Q: What does TASK give for Si at the Ga site near the Si3N4-on-GaN polar-face interfaces (in the GaN, 3.3 Å away from interface 1 with Si3N4, gallium face (0001)) (remark: one site in one model; one charge is only metastable; the same calculation in HSE06 missed its lab check)?
A: The ε(+1/0) − E_VBM, GaN is 3.13 eV and the ε(0/-1) − E_VBM, GaN is 3.18 eV.

Task: estimate the r2SCAN meta-GGA result for a Ga dangling bond (backed by three N) with added S near the interface of SiO2 on the polar faces of GaN (0.7 Å into the GaN from interface 1, the Ga face, (0001), of GaN against SiO2) (remark: one site in one model; a lower structure may be missing; the passivant also bonds to other atoms; the same calculation in HSE06 missed its lab check).
Answer: ε(+1/-1) − E_VBM, GaN 1.30 eV

Q: What does HISS give for interstitial H near the Al2SiO5/GaN(0001) interface (2.5 Å into the amorphous Al2SiO5 from interface 1, the Ga face, (0001), of GaN against Al2SiO5, bonded to 1 O at charge +1, bonded to 1 Al + 1 Si at charge -1) (remark: one site in one model; a metastable level in HSE06; includes a wider rearrangement of the stack; the same calculation in HSE06 missed its lab check)?
A: The ε(0/-1) − E_VBM, GaN is 1.74 eV.

Task: estimate the HSE06 hybrid DFT result for carbon on the gallium site near the Al2O3/GaN(0001) interface (in the GaN, 3.3 Å away from interface 1 with Al2O3, gallium face (0001)) (remark: one site in one model; this method missed its lab check).
Answer: ε(+1/-1) − E_VBM, GaN 3.11 eV